Formula  Space group  Case  Method  Lattice constant a [Å]  Lattice constant c [Å]
tetragonal PbTe  I4/mmm, No. 139  with +1% equibiaxial strain applied parallel to (001)  PBEsol  4.602  6.439